First-principles data

Compound, Space group, Functional, Unit-cell parameter a [Å], Unit cell dimension b [Å], Unit cell dimension c [Å], Theoretical density [g/cm³], Average nearest-neighbor distance [Å], Cell angle beta (conventional cell) [degrees]
ordered Sn₀.₅Ge₀.₅Te, Cm, DFT (PBEsol), 7.508, 4.301, 7.477, 6.508, 2.928, 109.3